Computed values

At the MACE-MPA-0 (machine-learned potential) level, NbTeF2 (P4/mmm) (biaxial ε∥ = +1.2%, (001) plane) shows a volume of 23.3 Å³/atom.